- otherwise Br-saturated Si(001)(2×1), reaction AsH3(g) → AsH2* + H* (dissociative adsorption) at the two atoms of one dimer (bare Si and bare Si), 2.36 nm² simulation cell: rev-vdW-DF2//r2SCAN+rVV10 (remark: r2SCAN+rVV10 missed its lab check on barriers) activation barrier (from the adsorbed state) 0.49 eV, transition-state energy (relative to the separated reactants) -0.53 eV, reverse barrier 1.85 eV
- Si0.5Ge0.5(100)-(2×1), with one H on each dimer atom, etch step (*GeH)(*Si)2SiH + HF(g) → (*Si)2SiHF + *GeH2 (HF breaking the Si-Ge dimer bond), at the Si that starts bonded to H at 1.49, Si at 2.35, Si at 2.36 and Ge at 2.46 Å, whose 2.46 Å bond breaks, 1.22 nm² cell: rev-vdW-DF2//r2SCAN+rVV10 (remark: r2SCAN+rVV10 missed its lab check on barriers; one random arrangement of the alloy) activation barrier (from the adsorbed state) 1.27 eV, transition-state energy (relative to the separated reactants) 1.11 eV, reverse barrier 2.18 eV